First-principles data

Al(CH₂CHCH₂)Cl₂(ads) on NiAl(100) with Al termination by rev-vdW-DF2 → maximum Al–Cl bond distance in the adsorbate 2.37 Å